Calculated properties

| Formula | Case | Theory | Remark | net Bader charge of the adsorbate [e] | Adsorption-induced work function change [eV] |
|---|---|---|---|---|---|
| adsorbed RuO4 on bare Ru(0001) | coverage 0.99 per nm², intact | r²SCAN+rVV10 | partly dissociated, with a bond stretched by over 18%; at best metastable, as a reacted form is lower in r2SCAN+rVV10 | -1.97 | 0.40 |